Computed values

LiNb₀.₇₅₀Ta₀.₂₅₀O₃ (space group R3c), 180° domain boundary on (112̄0), the Y wall, one random arrangement of 220 sites; r²SCAN+rVV10; mean Li bond length inside a domain 2.134 Å; mean Nb bond length inside a domain 2.001 Å; mean Ta bond length inside a domain 1.995 Å; mean bond length of Li at the wall 2.148 Å; mean bond length of Nb at the wall 1.991 Å; mean bond length of Ta at the wall 1.986 Å
LiTaO₃ (space group R3c), 180° domain boundary on (101̄0), the X wall, at +2% biaxial strain across the polar axis; r²SCAN+rVV10; mean Li bond length inside a domain 2.188 Å; mean Ta bond length inside a domain 1.994 Å; mean bond length of Li at the wall 2.215 Å; mean bond length of Ta at the wall 1.989 Å; mean bond length of Li at the moving wall's transition state 2.173 Å; mean bond length of Ta at the moving wall's transition state 1.988 Å
180° DW on (112̄0) in wurtzite-type LiI, the armchair inversion boundary; r²SCAN+rVV10; mean Li bond length inside a domain 2.752 Å; mean bond length of Li at the wall 2.754 Å; mean bond length of Li at the moving wall's transition state 2.744 Å